{"formula": "orthorhombic Mg2Pd2Zn", "sg": "Immm", "xc": "DFT-r2SCAN", "worst-axis ρ0λ [×10⁻¹⁶ Ω m²]": 16.6}